Simulation summary

Q: What does HSE06 give for an O vacancy in amorphous In-Ga-Zn oxide (In:Ga:Zn = 5:1:3) (168-atom sample no. 6) (remark: a learned potential made the glass; not checked against measurements; the RPA puts such levels lower in energy)?
A: The defect level +2/0 below E_C (positive = below the CBM), with each charge state at its minimum-energy site is -0.62 eV.

Q: What does DD-RSH-CAM give for nitrogen substituting for antimony in cubic AlSb (remark: a charge may not be stable)?
A: The lowest thermodynamically stable charge state is -2 e.

Task: estimate the HSE06 result for an O vacancy holding two H in amorphous In-Zn oxide (In:Zn = 2:1) (remark: a learned potential made the glass; not checked against measurements; the RPA puts such levels lower in energy).
Answer: standard deviation of the (+2/0) charge transition level over sites 0.10 eV and SD of the (+2/0) CTL over sites, with any downhill hop taken in both charge states 0.17 eV

Task: estimate the rev-vdW-DF2//r2SCAN+rVV10 result for the removal of one surface atom as CuH(g) on bare Cu(111) following hydrogen adsorption, 9.1 × 10¹⁴ cm⁻² H added (0.66 nm² cell) (remark: not checked against measurements; an upper bound).
Answer: E_rem, lowest value among the sites found, any ligands sourced from the surface 3.65 eV